Computed values

We ran B3LYP-D4/C-PCM with no outer waters on aqueous [Fe(C2H4NO2)3] (distorted octahedral, sextet, ligand bound by 3 amine N and 3 carboxyl O; ligand, in any protonation state: glycinate) and found that its minimum Fe–O_carboxyl bond distance is 1.993 Å, its d_max(Fe–O_carboxyl) is 2.015 Å, its shortest Fe–N bond length to the ligand's amine N donors is 2.157 Å and its longest Fe–N bond to the ligand's amino group is 2.175 Å.